Calculated properties

formula & space group & method & remark & ω$_{max}$(Γ) [cm^-1] \\
\hline
CsGeH & P2$_{1}$/m, monoclinic & PET-MAD-S 1.6 (machine-learned potential) & without LO-TO splitting & 1732 \\